| compound | symmetry | theory | remark | enthalpy of mixing ΔH_mix from the C2/m end members Tl2SnF2Cl4 and Tl2SnF2Br4 [meV per atom] |
|---|---|---|---|---|
| SnTl2F2Br2Cl2 | C2/m, #12 | HSE06 | doubtful: it includes the strain energy of another functional's geometry | -0.947 |
| SnTl2F2Br3Cl | Cm, #8 | rev-vdW-DF2 | - | 0.320 |